Calculations on the (011) surface of PtSi in Pnma (outer planes as cut: Pt2/Pt2/Si2/Si2 at depths of 0.0/0.4/1.2/2.2 Å, axes: 5.7 × 3.6 × 6.0 Å) with RPBE//rev-vdW-DF2 (remark: not checked against measurements) yield a surface energy (at mid-range chemical potentials) of 1.34 J/m². With RPBE on r2SCAN+rVV10 geometries, we obtain for Ca single atom on pristine 1H-phase MoS2 monolayer, free-standing (remark: the same calculation in r2SCAN+rVV10 missed its lab check) a binding energy (at its deepest site, against the free atom, positive if bound) of 0.75 eV and an energy relative to the free atom (at the transition state for passing through) of 5.85 eV. With r2SCAN+rVV10, we obtain for Ti_ad on the S-terminated surface of free-standing monolayer WSSe (Janus 2H) (remark: such values missed their lab check) a transition level above valence band (+2/+1) of 0.06 eV, a transition level below conduction band (+2/+1) of 1.79 eV, a transition level relative to the vacuum level (+2/+1) of -5.60 eV, a transition level above valence band (+1/0) of 0.68 eV, a transition level below conduction band (+1/0) of 1.17 eV and a transition level relative to the vacuum level (+1/0) of -4.98 eV. With transition-state theory on r2SCAN+rVV10, we obtain for the reaction La-O + NH3 → La-NH2 + H-O of one molecule with one La-O bond in amorphous phase of LaAlO3 (one typical site: 2.33 Å bond, attacked La with 7 O neighbors, leaving O with 1 Al and 2 La neighbors, angles to the bond 98° and 131°) (remark: not checked against measurements; a learned potential made the glass; other bonds change too; the search is unsure in glasses with a metal; no tunnelling or back reaction) a log10 of the rate constant in s⁻¹ (once the molecule is beside the bond, 400 °C) of 11.8, a log10 of the rate per bond in s⁻¹ (in equilibrium with the gas at 1 bar, 400 °C) of -8.3, a log10 of the rate constant in s⁻¹ (once the molecule is beside the bond, 900 °C) of 12.4 and a log10 of the rate per bond in s⁻¹ (in equilibrium with the gas at 1 bar, 900 °C) of -2.8. With optB88-vdW//rev-vdW-DF2, we obtain for the reaction OH* → H* + O* on Mo/Si-terminated tetragonal MoSi2(110) (remark: not checked against measurements) a reaction energy (each species adsorbed separately) of -0.42 eV. Calculations on subsurface oxygen occupying an interstitial position in Ir(111) (O coverage of 1.7 atoms/nm², most favorable site at most 2.15 Å beneath the surface) with RPBE on rescaled rev-vdW-DF2 geometries (remark: the same calculation in rev-vdW-DF2 missed its lab check on pure metals) yield an absorption energy (O taken from gaseous H2O minus H2, negative if exothermic) of 3.80 eV and an energy relative to O on the surface of 2.99 eV. Calculations on the reaction C5H9O2* → C4H9* + CO2 at a full inhibitor layer of pivalic acid (bound by tBuCOOH → C5H9O2* + ½ H2; 3.8 per nm²) on bare Ru(0001) (1.57 nm² cell) with rev-vdW-DF2//r2SCAN+rVV10 (remark: r2SCAN+rVV10 missed its lab check on layers' densities and losses; a higher saddle may lie on the way; other bonds change too) yield an activation barrier of 1.54 eV. With r2SCAN+rVV10, we obtain for a top Al atom (originally bonded to 5 F) carrying 1 NMe2 (the surface has 1 F fewer) on α-AlF3(11-20) (A = 1.39 nm² per surface cell) a Bader charge of the Al atom of 2.61 e, a total Bader charge of the ligands of -0.76 e, an outward displacement of the Al atom of 0.00 Å, a length of the Al atom's shortest bond to the surface of 1.76 Å and a number of the Al atom's remaining bonds to the surface of 3.